Calculated properties

crystal  case  theory  remark  shortest bond from adsorbate W to surface Ti [Å]
Ti(0001) with adsorbed WCl₅ and no other surface species or termination layer  non-dissociative adsorption, θ = 0.84 nm⁻²  vdW-DF2  at best metastable, as a reacted form is lower in r2SCAN+rVV10  2.59